LDA (VWN) gives Ti4AuGaC2 (P-6m2) (remark: doubtful: the average over energy may be far from the value at the Fermi level itself, and can even change the other way) a N(E) within ~0.2 eV of E_F of 0.653 states/eV per atom. HISS predicts that tetragonal Ta3Tl (P4/mmm) (under 1.5 GPa) has a N(E) within ~0.2 eV of E_F of 0.376 states/eV per atom and a mean carrier speed at the Fermi energy of 4.609 10⁵ m/s.